Cu₂O₄Ti in C2/c was studied in r2SCAN, where its net magnetic moment equals 0.00 μB per atom.

B₂BeNb₂ in P4/mbm was studied in r2SCAN, where its net magnetic moment equals 0.00 μB per atom.

Within r2SCAN, AcPbPt in P6₃/mmc (remark: the magnetic order is undecided) is found to have a net magnetic moment of 0.18 μB per atom.

ZnSbCl7 in P21 was studied in r²SCAN+rVV10, where its net magnetic moment equals 0.00 μB per atom.

Within r2SCAN, NScZn in I4/mmm is found to have a net magnetic moment of 0.00 μB per atom.

FeLa₂S₄ in P1̄ was studied in HSE06+D3, where its net magnetic moment equals 0.00 μB per atom.

Al₂O₆ScY in C2/c was studied in r2SCAN, where its net magnetic moment equals 0.00 μB per atom.

V2MoSe6 in Cmcm was studied in r²SCAN+rVV10, where its net magnetic moment equals 0.00 μB per atom.